DFT-r2SCAN predicts that FeNiB(110) in Fmmm (film 5.3 angstroms in thickness) (remark: doubtful: it includes the strain energy of another functional's geometry) has a surface energy per unit area of 2.4 J/m². DFT-PBE predicts that Sr$_4$In$_2$PN in Amm2 has a volume of 31 Å³/atom. DFT-PBEsol gives Sn2PbSi2Ge5 in C2 a volume of 26 Å³/atom. DFT-PBE gives a substitutional Cl impurity at the O site (site 5 of 5) in Y$_2$GeSiO$_7$ in Cm (site fraction 1/21) a computed largest eigenvalue gap in the neighborhood of the Fermi level of 2.698 eV and a computed highest occupied to lowest unoccupied eigenvalue gap of 0.403 eV. DFT-r2SCAN gives a substitutional F impurity at the N site (next to 6 W) in ordered W$_{0.75}$Mo$_{0.25}$N in P-6m2 (site fraction 1/12) a density of states N(E) averaged over approximately E$_F$ ± 0.4 eV of 0.412 states/eV per atom. MACE-MPA-0+D3(BJ) (machine-learned potential) gives a substitutional Ti impurity at the Nb site in Ba$_3$SrNb$_2$O$_9$ in P-3m1 (site fraction 1/4) a substitution energy of 0.2 eV. DFT-PBEsol predicts that a film, in (0001) orientation, of Al$_2$O$_3$ (ca. 9 Å thick, outermost aluminum exchanged for gallium) has a VBM depth below vacuum of 6.4 eV. DFT-PBEsol gives GeSi$_2$N$_4$(010) in P2$_1$/m (film 4.4 angstroms in thickness) a CBM depth below vacuum of 5.3 eV.